formula  symmetry  method  result  lab value
orthorhombic Ta2Co3Rh3  Pmmm, No. 47  r2SCAN  Curie temperature 333 K  -
oP10-iron tetraboride  -  r2SCAN  Curie temperature 18 K; mean field temperature 19 K; Curie Weiss temperature 19 K; magnon bandwidth 80 meV  -
monoclinic Ti4Ta2In  C2/m, No. 12  r2SCAN  Curie temperature 300 K; mean field temperature 569 K; Curie Weiss temperature 568 K  -
EuMg(CO3)2  R-3  r2SCAN+U  Curie temperature 0.63 K; mean field temperature 0.90 K; Curie Weiss temperature 0.90 K; magnon bandwidth 0.096 meV; spin wave stiffness 0.24 meV Å²; exchange stiffness 0.01 pJ/m  -
orthorhombic Nb12MnAl3  Pmmm, No. 47  r2SCAN  Curie temperature 459 K; mean field temperature 578 K; Curie Weiss temperature 578 K; magnon bandwidth 132 meV  -
orthorhombic YCoSb  Pnma, No. 62  r2SCAN  Curie temperature 351 K  -
post-perovskite ferric oxide  -  r2SCAN  Curie temperature 498 K; mean field temperature 675 K  Fe2O3 (γ, inverse spinel, Fd-3m): Curie temperature = 675 °C (powder)
rhombohedral MgZn2Cr3O8  R-3m, No. 166  r2SCAN  Curie temperature 114 K; mean field temperature 160 K; Curie Weiss temperature 160 K; magnon bandwidth 44 meV; spin wave stiffness 71 meV Å²; exchange stiffness 1.6 pJ/m  -
CaSnRuO6  P-31c  r2SCAN  Curie temperature 178 K; spin wave stiffness 169 meV Å²; exchange stiffness 1.1 pJ/m  -
cubic Ba2AgIrO6  Fm-3m, No. 225  r2SCAN  Curie temperature 145 K; mean field temperature 288 K; Curie Weiss temperature 18 K  -
tetragonal TiVMn2  P4/mmm, No. 123  r2SCAN  Curie temperature 1970 K; mean field temperature 2890 K; Curie Weiss temperature -3900 K; magnon bandwidth 1090 meV; spin wave stiffness 4420 meV Å²; exchange stiffness 36 pJ/m  -
CaLaMgZn  P4mm  r2SCAN  Curie temperature 51 K; mean field temperature 86 K; Curie Weiss temperature 86 K  -